With one-shot HSE06 on r²SCAN+rVV10 orbitals and geometries, we obtain for a free-standing (010) film of 2 cation layers cut from polar orthorhombic (Pca21) HfO2 (polar axis c, bare) (remark: not checked against measurements; the k-mesh can miss a band edge) an electron affinity (from the bulk band edge, mean of both faces) of 2.00 eV. Calculations on an antipolar Pbca ZrO2 (211) slab in vacuum (4 cation layers) (indices in the a, b, c = 10.1, 5.3, 5.1 Å setting, adsorbate-free) with one-shot HSE06 on r²SCAN+rVV10 orbitals and geometries (remark: not checked against measurements; the k-mesh can miss a band edge) yield an electron affinity (from the bulk band edge, mean of both faces) of 2.63 eV. Calculations on an isolated slab with 6 metal-atom layers built from bulk P21/c Hf0.5Zr0.5O2 in the (001) orientation (hafnium and zirconium in alternating planes, 1 × (replacement of 3 O with 2 N) on each side per 27 Å² surface cell) with one-shot HSE06 on r²SCAN+rVV10 orbitals and geometries (remark: not checked against measurements; the k-mesh can miss a band edge) yield an electron affinity (from the bulk band edge, face with the higher vacuum level) of 3.25 eV and an electron affinity (from the bulk band edge, face with the lower vacuum level) of 3.18 eV. Calculations on a free-standing (0001) film of 6 cation layers cut from hexagonal (P-3m1) La2O3 (indices in the a, b, c = 3.9, 3.9, 6.1 Å setting, adsorbate-free) with one-shot HSE06 on r²SCAN+rVV10 orbitals and geometries (remark: not checked against measurements; the k-mesh can miss a band edge) yield an electron affinity (from the bulk band edge, mean of both faces) of 0.88 eV. With one-shot HSE06 on r²SCAN+rVV10 orbitals and geometries, we obtain for a free-standing wurtzite (P6_3mc) AlN(10-10) slab with 6 cation layers ((2×1) surface cell of 31 Å², 2 HF adsorbed per side) (remark: not checked against measurements; sensitive to the arrangement of H; the k-mesh can miss a band edge) an electron affinity (from the bulk band edge, mean of both faces) of 3.44 eV. Calculations on a free-standing (001)-oriented anatase TiO2 film (I41/amd, 6 cation layers thick) ((2×2) surface cell of 57 Å², 6 HF adsorbed per side) with one-shot HSE06 on r²SCAN+rVV10 orbitals and geometries (remark: not checked against measurements; some molecules are loosely bound and turn easily; sensitive to the arrangement of H; one-shot gaps come out too wide in this compound; the k-mesh can miss a band edge) yield an electron affinity (mean of both faces) of 4.48 eV and a computed band gap (counting any surface states) of 4.06 eV. With r²SCAN+rVV10, we obtain for a free-standing (101) film of 6 cation layers cut from rutile (P42/mnm) SnO2 (with 1 NH3 taken up on each face per 27 Å² cell) (remark: not checked against measurements; sensitive to the arrangement of H; the k-mesh can miss a band edge) an electron affinity (from the bulk band edge, mean of both faces) of 3.54 eV. With r²SCAN+rVV10, we obtain for a free-standing wurtzite (P6_3mc) GaN(0001) slab with 2 cation layers (2 by 2 cell, the positive face taking up 3 F⁻ and the negative face the same number of H⁺ for every 35 Å²) (remark: not checked against measurements; sensitive to the arrangement of H; the k-mesh can miss a band edge) an electron affinity (from the bulk band edge, polarization's positive face) of 5.05 eV and an electron affinity (from the bulk band edge, polarization's negative face) of 2.12 eV.